Calculated properties

## SrRuTeO₆ (P312), at 5 GPa
r²SCAN+D3(BJ) results
net magnetic moment μ: 0.22 μB per atom

## HfIrPtNi (Pmmm), on the lattice of TiIrPtNi
rMS-RPBEl results
net magnetic moment μ: 0.13 μB per atom